Simulation summary

With rev-vdW-DF2, we obtain for a substitutional S atom in the topmost atomic layer of the stepped Mo(321) surface a height of S relative to the top atomic plane of the clean surface of 0.03 angstrom, a S off-centering distance of 0.11 angstrom, a shortest S–Mo distance of 2.54 angstrom, a Bader charge of the sulfur atom of -0.95 e and a max. host atom displacement of 0.12 angstrom.
Calculations on Al/Ir-terminated IrAl(110) with S in a subsurface interstitial position (most stable subsurface site at depths of 2.15 to 4.3 Å, 2.0 S per nm²) with rev-vdW-DF2 (remark: a whole plane shifted sideways, so it may depend on the slab's size) yield a height of S relative to the top atomic plane of the clean surface of -2.59 angstrom, a shortest S–Al distance of 2.15 angstrom, a shortest S–Ir distance of 2.19 angstrom and a Bader charge of the sulfur atom of -1.05 e.
Calculations on atomic S on the Rh(111) surface (1.8 S atoms/nm², most stable site) with rev-vdW-DF2 yield a height of S relative to the top atomic plane of the clean surface of 1.68 angstrom, a shortest S–Rh distance of 2.26 angstrom and a Bader charge of the sulfur atom of -0.22 e.
With rev-vdW-DF2, we obtain for one S atom filling a monovacancy 4.6 Å beneath the Ta(110) surface a height of S relative to the top atomic plane of the clean surface of -5.04 angstrom, a S off-centering distance of 0.69 angstrom, a shortest S–Ta distance of 2.54 angstrom, a Bader charge of the sulfur atom of -1.17 e and a max. host atom displacement of 0.09 angstrom.
With rev-vdW-DF2, we obtain for S_Ti in Al3Ti(110) (Al-terminated, site depth 1.3 Å) (S shifts off the site during geometry optimization) (remark: metastable, as the impurity lies lower away from the site) a height of S relative to the top atomic plane of the clean surface of 0.41 angstrom, a S off-centering distance of 1.97 angstrom, a shortest S–Al distance of 2.32 angstrom, a Bader charge of the sulfur atom of -1.53 e and a max. host atom displacement of 0.32 angstrom.
With rev-vdW-DF2, we obtain for S adsorbed on Si-terminated CoSi2(111) (2.0 sulfur atoms per square nanometre, energetically most favourable site) a height of S relative to the top atomic plane of the clean surface of 1.47 angstrom, a shortest S–Co distance of 2.29 angstrom, a shortest S–Si distance of 2.32 angstrom and a Bader charge of the sulfur atom of -0.89 e.